Calculated properties

LDA gives Pb3ZrTi2O9 (Pm, monoclinic) (remark: doubtful: it includes the strain energy of another functional's geometry) a formation energy of -2.68 eV per atom. r2SCAN predicts that AgIn (Fd-3m) has a formation energy of 0.10 eV per atom.